formula  space group  theory  energy of mixing from TaCo3Al2 and TaNi3Al2 in the P4/mmm structure [meV/atom]
Al4Ni5CoTa2  I4/mmm  DFT-PBEsol  7.939